DFT results

1. monoclinic K2NbCl2Br4 in C2/m, no. 12, at 0.5 GPa: MS-B86bl computed band gap 0.0 eV
2. VTi2Si3C6 in P3m1, at 4 GPa: PBEsol N(E) within ~0.4 eV of EF 0.298 states/eV per atom
3. rhombohedral Sc2SbSe in R-3m, no. 166: GAM N(E) within ~0.2 eV of EF 0.508 states/eV per atom, average Fermi velocity 4.637 10⁵ m/s
4. Cu2HgSiS3Se in Cm: HSE06 computed direct band gap 1.487 eV